Calculated properties

Formula & Space group & System & Functional & Remark & Result \\
\hline
beta-lithium orthotantalate & - & F$_\text{O}$, crystallographic site 8f, atomic coordinates (0.2, 0.12, 0.37) & r²SCAN with HSE06 band edges & further charges may be stable & emission width at 300 K (hole capture at charge 0) 0.77 eV \\
Ba2TiS4 & Pnma & self-trapped electron & r²SCAN+rVV10 & - & trapping energy 0.07 eV; level below conduction band 0.49 eV; distortion energy 0.42 eV \\